| formula | system | method | remark | Et − EV (-1/-2, o-HfO₂) [eV] | ε(-1/-2) below the CBM of orthorhombic HfO₂ [eV] | ε(-1/-2) − E_VBM, a-SiO₂ [eV] | EC − Et (-1/-2, a-SiO₂) [eV] |
|---|---|---|---|---|---|---|---|
| an O vacancy near the interface of orthorhombic HfO2(100) on amorphous SiO2 | 0.4 Å into the orthorhombic HfO2 from interface 2, at a site bonded to 2 Hf | HSE06 hybrid DFT | one site in one model; a metastable level; this method missed its lab check | 5.17 | 0.86 | 5.59 | 1.88 |